## diamond(111), with one H on each top C atom, recoil ejection of C from the surface, surface-normal outward recoil, E_r = 25.55 eV, C with 4 C-C bonds to the surface, 1.59 Å below the topmost atom, lateral cell 0.88 nm², 0 K, one trajectory
r2SCAN molecular dynamics results
magnetic moment within the C's atomic spheres (at 2.73 fs): 0.00 μB
magnetic moment within the C's atomic spheres (at 5.81 fs): 0.42 μB
magnetic moment within the C's atomic spheres (at 8.79 fs): 0.41 μB
magnetic moment within the C's atomic spheres (at 13.24 fs): 0.03 μB
magnetic moment within the C's atomic spheres (at 18.89 fs): 0.17 μB
magnetic moment within the C's atomic spheres (at 27.67 fs): 0.96 μB